Simulation summary

| Formula | Space group | Case | experiment | Theory | Remark | Result |
|---|---|---|---|---|---|---|
| Cr2 Nb10 O8 Ti1 V1 | P4/mmm | - | - | r2SCAN meta-GGA | - | average volume per atom 13.1 A^3/atom |
| ZrTiVMn2Ni | Cm | - | - | r2SCAN meta-GGA | - | largest local moment 2.91 Bohr magnetons; magnetization 0.24 T; spin polarization ratio at the Fermi energy (absolute value) 15 % |
| Ca1 H7 Ni5 | P6₃mc | element: H | - | r2SCAN meta-GGA | - | average binding energy of hydrogen to the host lattice 0.26 eV; H-induced volumetric strain with respect to the empty framework 28.9 %; energy above competing phases after complete H removal 1 meV atom⁻¹ |
| Cs5Ca10Br2Cl2F21 | C2 | - | - | DFT (PBEsol) | - | G 24 GPa; elastic modulus (E) 62 GPa |
| Na1 Pd1 Zn1 | Pnma | - | - | r2SCAN meta-GGA | - | E_f -0.25 eV/atom |
| C1 Pt3 Te1 | P3̄m1 | - | - | r2SCAN+rVV10 | - | net magnetization 0.00 Bohr magnetons per atom |
| Au2 Sb1 V1 | P1̄ | - | - | r2SCAN+rVV10 | - | largest local moment 2.45 Bohr magnetons; min(E_non-FM) − EFM -117 meV per magnetic atom |
| Cu3 Se5 Ti2 Tl1 | Cmcm | - | - | r2SCAN meta-GGA | - | theoretical bandgap 0.45 eV |
| Mg2 O5 Y2 | R32 | - | - | r2SCAN meta-GGA | - | average volume per atom 12.8 A^3/atom |
| Bi2 Fe1 W1 | P3̄m1 | - | - | r2SCAN+rVV10 | - | E_f 0.78 eV/atom |
| O1 Si1 Ti3 | Cmcm | (130) slab | - | r2SCAN meta-GGA | - | WF 3.89 eV |
| Fe3 In4 Mn1 O12 | P6̄m2 | - | - | r2SCAN+U | - | largest local moment 3.85 Bohr magnetons; magnetization 0.00 T; min(E_non-FM) − EFM -137 meV per magnetic atom |
| Al1 C1 Mo1 Y1 | Pbcm | - | - | r2SCAN meta-GGA | - | average volume per atom 16.5 A^3/atom |
| C1 Eu1 Ni3 Sm4 | Pmmn | - | - | r2SCAN meta-GGA | - | E_f -0.25 eV/atom |
| H-phase Ti₂AlN | - | - | density 4.31 g/cm³ (hexagonal H phase, 298 K, calculated from lattice parameters) | r2SCAN meta-GGA | - | crystallographic density Dx 4.34 g/cm^3; cohesive energy (E_coh) 5.73 eV/atom; density of states at the Fermi energy 0.459 per eV per atom |
| In1 Si1 Te3 | R3̄ | - | - | r2SCAN+rVV10 | - | E_f -0.30 eV/atom |
| Ge5 Sn3 | Aem2 | - | - | r2SCAN meta-GGA | - | crystallographic density Dx 5.48 g/cm^3; energy relative to competing phases 33 meV atom⁻¹; cohesive energy (E_coh) 3.61 eV/atom; density of states at the Fermi energy 0.00 per eV per atom |
| bismuth nickel manganese oxide | R3 | - | Bi2NiMnO6 (C2): saturation moment per atom 0.4 μB (bulk) | r2SCAN+U | - | largest local moment 2.75 Bohr magnetons; magnetization 0.49 T; min(E_non-FM) − EFM 18 meV per magnetic atom |
| Fe1 Mn1 | Pnma | (100) slab, no spin | - | DFT (PBEsol) | - | surface energy γ 3.54 J/m2 |
| Mn1 Sb2 Se5 | P3 | - | - | r2SCAN+rVV10 | the magnetic order is undecided | largest local moment 3.22 Bohr magnetons; magnetization 0.16 T; spin polarization ratio at the Fermi energy (absolute value) 86 %; min(E_non-FM) − EFM 0.0 meV per magnetic atom |
| Al1 Nb2 Sc1 Te6 | P3m1 | - | - | r2SCAN+rVV10 | the magnetic order is undecided | net magnetization 0.05 Bohr magnetons per atom |
| Ag1 N1 O4 Rb2 | Pmm2 | - | - | HSE06 hybrid DFT | - | theoretical direct gap Eg^dir 1.61 eV |
| N1 Y3 | I4/mmm | - | - | r2SCAN meta-GGA | - | largest local moment 0.29 Bohr magnetons; magnetization 0.00 T; spin polarization ratio at the Fermi energy (absolute value) 0.00 % |
| Cr2 Ge1 Te3 | P2₁/m | - | - | r2SCAN+rVV10 | - | E_f -0.35 eV/atom |
| Ca1 O5 Pt2 | P1̄ | no spin | - | r2SCAN meta-GGA | - | theoretical direct gap Eg^dir 1.93 eV |
| Ni1 O5 Sb2 Zn1 | P2₁/c | - | - | r2SCAN+U+rVV10 | - | net magnetization 0.00 Bohr magnetons per atom |
| Ge1 N2 Na8 O3 | P1 | - | - | r2SCAN meta-GGA | - | crystallographic density Dx 2.62 g/cm^3; energy relative to competing phases 71 meV atom⁻¹; cohesive energy (E_coh) 3.09 eV/atom |
| CuV4O11 | Cm | - | - | r2SCAN+U | - | crystallographic density Dx 3.99 g/cm^3; energy relative to competing phases 34 meV atom⁻¹ |
| Bi5 Ga3 | Pmn2₁ | - | - | r2SCAN+rVV10 | - | net magnetization 0.00 Bohr magnetons per atom |
| F6 Fe1 Mo1 | C2/m | (100) slab | - | r2SCAN+U | - | ionisation energy 7.67 eV |
| Mn1 Si2 Ta3 V6 | P3m1 | - | - | r2SCAN meta-GGA | - | largest local moment 3.46 Bohr magnetons; magnetization 0.00 T; spin polarization ratio at the Fermi energy (absolute value) 0.00 %; min(E_non-FM) − EFM -36 meV per magnetic atom |
| PbAu2O3(O2) | P-1 | - | - | r2SCAN+rVV10 | - | net magnetization 0.00 Bohr magnetons per atom |